Computed values

compound, space group, system, theory, remark, result
intermediate in the gas-phase formation of MoH(O)2F and AlH2F from MoO2F2 and AlH3 via ligand exchange, -, "singlet, with both the old and the new bonds", ωB97X-D3(BJ), -, relative entropy at 298 K and 1 bar (vs. separated reactants) -143.3 J/(mol K); length of the additional Mo-Al bond between the two reactants 2.95 angstrom; Mo-Al Mayer bond order (extra bond between the reactants) 0.21; Hirshfeld partial charge summed over the first reactant's atoms -0.06 e
YWC2, #62, "r2SCAN structure, axes b < a < c", HSE06 + Boltzmann transport with a constant mean free path, not checked against measurements, "Δρ⊥/ρ0 (orbital, averaged over three axes, Bλ = 100 T·nm) 2.3 %; Δρ⊥/ρ0 (orbital, averaged over three axes, Bλ = 1000 T·nm) 56 %; longitudinal Lorentz-force magnetoresistance Δρ/ρ0 (three-axis mean, B × mean free path = 100 T nm) 0.99 %; longitudinal Lorentz-force magnetoresistance Δρ/ρ0 (three-axis mean, B × mean free path = 1000 T nm) 18 %"
α-quartz SiO2, P3221, "Mg on Si's site, charge -2, atom: O with 1 Si at 1.55 Å and 1 Mg at 1.90 Å, 1.9 Å from the defect", r2SCAN ΔSCF, such values missed their lab check, O 1s core-level binding energy shift from the defect-free crystal -4.33 eV; initial-state contribution to the O 1s core-level shift relative to the perfect crystal -4.06 eV; ΔEB(O 1s) due to final-state effects (vs. the pristine host) -0.27 eV
Se-substitutional Al in freestanding ML 2H-MoSe2, -, -, HSE06, "such sites, shapes and spins missed their lab check", "μ_spin, net, at charge +1 2 μ_B; nearest-neighbor Al–Mo distance in charge state +1 2.71 angstrom; Bader charge of Al for the defect in charge state +1 0.90 e; nearest-neighbor Al–Mo distance in charge state 0 2.74 angstrom; Bader charge of Al for the defect in charge state 0 0.76 e; μ_spin, net, at charge -1 0.0 μ_B"